Calculated properties

When the (11-24) surface of BaReH9 [P63/mmc] (ending in half a plane of H over H, half a plane of H, half a plane of H and BaReH, from the bulk band edges) is calculated with DFT-r2SCAN, the VBM depth below vacuum is 6.92 eV.
We ran DFT-r2SCAN on the Ir–Ni exchange defect in Ni7Ir [No. 225] (charge: 0) and found that its formation energy of a close antisite pair is -0.14 eV.
We ran r2SCAN with HSE06 band edges on Mo on Bi's site in Cs5BiMo4O16 [C2/c] (in the growth that favours it most) and found that its defect formation energy of the +3 charge state for E_F at the valence band edge is -4.94 eV, its defect formation energy of the +2 charge state for E_F at the valence band edge is -3.80 eV, its defect formation energy of the +1 charge state for E_F at the valence band edge is -1.89 eV and its defect formation energy of the 0 charge state for E_F at the valence band edge is 0.84 eV.
When L21 Pd2MnGe is calculated with DFT-r2SCAN, the shortest Pd–Ge distance is 2.68 Å and the shortest Pd–Mn distance is 2.68 Å.